Calculated properties

| compound | space group | case | method | remark | surface formation energy [J m-2] |
|---|---|---|---|---|---|
| Zr3S | I-4 | (100) surface, 10.7 Å film | DFT-LDA | doubtful: it includes the strain energy of another functional's geometry | 1.93 |
| Mn3Co intermetallic | P63/mmc | (0001) surface plane, t_film = 3.9 Å | r²SCAN | - | 2.97 |